DFT results

r²SCAN run on YAuIn in P-62m finished: net magnetic moment μ = 0.00 μ_B/atom
r²SCAN+rVV10 run on Na₂SbAsSe₄ in P1 finished: net magnetic moment μ = 0.00 μ_B/atom
r²SCAN+rVV10 run on Ca₃LaPd₄N₄ in P4/mmm finished: net magnetic moment μ = 0.00 μ_B/atom
r²SCAN run on LuCo₃O₆ in P2₁2₁2₁ finished: net magnetic moment μ = 0.00 μ_B/atom
r²SCAN run on sulvanite-type copper vanadium telluride in P-43m finished: net magnetic moment μ = 0.00 μ_B/atom
r²SCAN run on Sr₆AgInN₂ in P-6m2 finished: net magnetic moment μ = 0.00 μ_B/atom
r²SCAN+rVV10 run on SnB4O7 in Pmn21 finished: net magnetic moment μ = 0.00 μ_B/atom
GGA-PBEsol run on LaAlGeH in P4/nmm finished: net magnetic moment μ = 0.00 μ_B/atom
r²SCAN run on ZrNb₆Zn in P4mm finished: net magnetic moment μ = 0.00 μ_B/atom
r²SCAN run on NaI₃O₈ in P-42₁m finished: net magnetic moment μ = 0.00 μ_B/atom
r²SCAN+rVV10 run on Ac5BiS4 in I4/m finished: net magnetic moment μ = 0.00 μ_B/atom
r²SCAN run on NaSrZn₂H₂ in R3m finished: net magnetic moment μ = 0.00 μ_B/atom
r²SCAN run on CuPtO₂ in Pmmm finished: net magnetic moment μ = 0.00 μ_B/atom
r²SCAN run on Li₈CeO₆ in R-3 finished: net magnetic moment μ = 0.00 μ_B/atom
r²SCAN+rVV10 run on ordered Ba₂.₂₅Ca₀.₇₅LaSb₃ in R3 finished: net magnetic moment μ = 0.00 μ_B/atom
r²SCAN run on BaLaNi₃As₃O in P4/nmm finished: net magnetic moment μ = 0.00 μ_B/atom